r2SCAN meta-GGA gives monoclinic ZnNa₂B₂O₅ (C2/c) a valence-band separation E_v1 − E_v2 of 0.00 eV. r2SCAN meta-GGA predicts that monoclinic NaSH (sodium hydrosulfide) (P2₁/m) has a valence-band separation E_v1 − E_v2 of 0.00 eV. r2SCAN+rVV10 gives triclinic C₁₆H₁₄N₂O₄S (P1̄) a valence-band separation E_v1 − E_v2 of 0.00 eV. r2SCAN meta-GGA predicts that trigonal Ta₂SnBa₃O₉ (P3̄m1) has a valence-band separation E_v1 − E_v2 of 2.31 eV. r2SCAN meta-GGA predicts that monoclinic AcNa₅O₄ (C2/m) has a valence-band separation E_v1 − E_v2 of 0.29 eV. r2SCAN meta-GGA gives monoclinic LiKN₂H₄S₂O₆ (P2₁) a valence-band separation E_v1 − E_v2 of 0.00 eV. r2SCAN meta-GGA predicts that tetragonal Bi₄Ni₄Zr₃ (I4̄2m) has a valence-band separation E_v1 − E_v2 of 0.14 eV. r2SCAN+rVV10 predicts that orthorhombic C₂H₄N₆O (Pnn2) has a valence-band separation E_v1 − E_v2 of 0.00 eV.